Computed values

Crystal, System, Functional, Remark, Result
amorphous Al₂O₃ film surface with an areal OH density of 7.2/nm², "reaction C4H12NOSi* + H2O → C4H13NOSi + OH* at a full inhibitor layer of bis(dimethylamino)dimethylsilane (bound by SiMe2(NMe2)2 + H* → SiC4H12N* + C2H7N; 1.8 per nm²), supercell area 1.11 nm², p_gas = 10 Pa", transition-state theory on rev-vdW-DF2//r2SCAN+rVV10, r2SCAN+rVV10 missed its lab check on layers' densities and losses; one patch of a glass that a learned potential made; the slab has a lower form, "log10 of the net rate per site in s⁻¹, ignoring competing reactions (150 °C) -5.1; log10 of the net rate per site in s⁻¹, ignoring competing reactions (250 °C) -3.9; log10 of the net rate per site in s⁻¹, ignoring competing reactions (350 °C) -3.1; log10 of the net rate per site in s⁻¹, ignoring competing reactions (450 °C) -2.6"
clean (111) surface of copper, "reaction Hf(NMe2)4 → Hf(NMe2)3* + NMe2* (Hf(NMe2)4 = tetrakis(dimethylamido)hafnium) at a full inhibitor layer of (dimethylamino)dimethyl(octyl)silane (bound by SiMe2(nOct)(NMe2) → SiC12H28N* + ½ H2; 1.3 per nm²), supercell area 1.48 nm², p_gas = 10 Pa", transition-state theory on optB88-vdW//r2SCAN+rVV10, "not checked against measurements; an unconfirmed saddle; the inhibitors move aside, over an unknown barrier; the product can fall back, so it assumes a further step that takes 1 s; with estimated vibrations", "log10 of the net rate per site in s⁻¹, ignoring competing reactions (150 °C) -26.3; log10 of the net rate per site in s⁻¹, ignoring competing reactions (250 °C) -24.8; log10 of the net rate per site in s⁻¹, ignoring competing reactions (350 °C) -23.8"